Computed values

crystal	space group	functional	result
monoclinic AgSeS	P2/m	DFT-r2SCAN	average net Bader charge per Ag atom 0.47 e; average net Bader charge per Se atom -0.18 e; average net Bader charge per S atom -0.29 e
V6SnGe	Pm-3	DFT-r2SCAN	average net Bader charge per V atom 0.44 e; average net Bader charge per Sn atom -1.29 e; average net Bader charge per Ge atom -1.33 e
orthorhombic BaAgAu$_3$	Cmcm	DFT-r2SCAN	average net Bader charge per Ba atom 1.42 e; average net Bader charge per Ag atom 0.00 e; average net Bader charge per Au atom -0.48 e
trigonal LiPbBiBr$_6$	P-31c	r2SCAN+rVV10	average net Bader charge per Li atom 0.91 e; average net Bader charge per Pb atom 1.24 e; average net Bader charge per Bi atom 1.54 e; average net Bader charge per Br atom -0.62 e